[r2SCAN ΔSCF on r2SCAN+rVV10 geometries] β-Si3N4(0001) with 6.0 OH and 6.0 NH per nm², surface N atom (bonded to 2 H and 2 Si; donating 2 H bonds to O; 1.3 Å below the adsorbate-free surface's top heavy atom) beside intact adsorbed BF3, coverage 0.67 per nm² (remark: its lab check passed, but had no case like this; the surface is metastable, as it has a lower form; a bond of the surface opens): BE(N 1s) relative to E_vac of the surface prior to adsorption (single-line experimental calibration) = 405.41 eV, ΔEB(N 1s) relative to the substrate line = 2.58 eV, initial-state contribution to the substrate-referenced nitrogen 1s binding-energy shift = 1.88 eV, N 1s XPS shift due to final-state effects, measured from the substrate's own peak = 0.70 eV
[PBEsol on HSE06 geometries] monoclinic ZrO2 [P21/c], F on O's site next to Ge on Zr's site, charge 0, spin 1/2, on the O site with 3 Zr at a mean 2.09 Å, about C1 symmetry, nucleus: F with 2 Zr at 2.10 to 2.22 Å, part of the defect, 2.48 Å from the atom with the most spin (remark: this charge is never the stable one; in a test radical the isotropic part was over 25% off the all-electron value): Fermi contact hyperfine constant for ¹⁹F = 259 MHz, axial component b of the fluorine-19 hyperfine interaction (A∥ = a_iso + 2b) = 39.7 MHz